First-principles data

* orthorhombic HfZrN (space group Pmn21), C-for-N substitution, 25% C substitution: PBE N(E) within ~0.4 eV of EF 0.492 states/eV per atom
* Al2PSb (space group P3m1), (11-20) surface, 4.1 Å film: PBEsol mean distance to the closest neighbouring atom 2.385 Å, film thickness t from the outermost nuclear positions 2.997 Å, separation of the closest pair of atoms 2.303 Å
* hexagonal La4MgOS6 (space group P63mc), neutral S vacancy (5-fold site), 24-atom simulation cell: HSE06 calculated largest spacing between adjacent energy levels near the Fermi level 1.740 eV, calculated energy of the lowest unoccupied state relative to the highest occupied state 1.390 eV
* GeSi7 (space group P1), neutral Ge-on-Si antisite (site 3 of 7), 32-atom cell, Ge-rich: PBE (remark: doubtful: it includes the strain energy of another functional's geometry) formation enthalpy 0.12 eV
* Cd8SeS3Te4 (space group P3m1): PBEsol mass density 5.527 g/cc, mean distance to the closest neighbouring atom 2.613 Å, lattice parameter a 8.755 Å, lattice parameter c 7.174 Å, average distance from Se to its 4 nearest neighbors 2.676 Å, average distance from S to its 4 nearest neighbors 2.581 Å
* orthorhombic Ti3VSi4 (space group Pmmm): MACE-MPA-0 (machine-learned potential) E_f -0.47 eV atom⁻¹
* zinc-blende SiGe (space group F-43m), (110) surface, 3.9 Å film, hydrogen-capped: PBE (remark: doubtful: it includes the strain energy of another functional's geometry) surface formation energy with respect to the bulk and H2 molecules 0.226 J m⁻²
* tetragonal GeSiO4 (space group P-421m), (100) face, slab thickness = 6.5 Å: PBE (remark: doubtful: it includes the strain energy of another functional's geometry) E_surf 0.95 J m⁻²
* trigonal Ga3Al3As5Sb (space group P3m1), neutral Al vacancy (site 2 of 3), 36 atoms per supercell, pure elements as reference: PBE formation enthalpy 3.60 eV
* monoclinic MnSb4 (space group C2/m), (110) face, slab thickness = 3.9 Å: RPBE E_vac − EF 4.05 eV
* MoSSe (space group R3m), Cl substituting for S, under -3% of biaxial strain in the (0001) plane (on the ordered crystal's own axes), 11.1% Cl: PBE+D3(BJ) lattice parameter a 3.120 Å, lattice parameter c 18.80 Å, average nearest-neighbor distance at the 3-coordinate dopant site 2.454 Å, relative change in mean atomic volume 0.367 %
* trigonal Hf2SSe3 (space group P-3m1), 2D form, 1 monolayer: r2SCAN+D3(BJ) cleavage energy 0.33 J m⁻²